1. AlGaP2 [R-3m], +1% biaxial strain parallel to (0001): SOGGA (remark: without LO-TO splitting) maximum zone-center phonon frequency (no LO-TO splitting) 463 1/cm